DFT results

PdPtSbI(112̄0) surface [P3m1], 4.2 Å film / r²SCAN+SOC (remark: doubtful: it includes the strain energy of another functional's geometry) / surface energy: 0.31 J m⁻²
GaAl3N4 [P3m1], under +3% of biaxial strain in the (0001) plane / PBEsol / lattice constant a: 3.224 angstrom / unit-cell edge length c: 9.904 angstrom